Computed values

orthorhombic BaZnGa (Pnma) was studied in r2SCAN, where its cell volume per atom equals 25.6 Å³ per atom. The (001) surface of HfAuIn (Cmcm) (5.1 Å film) was studied in r2SCAN+SOC (remark: doubtful: it includes the strain energy of another functional's geometry), where its surface energy γ equals 1.43 J/m^2.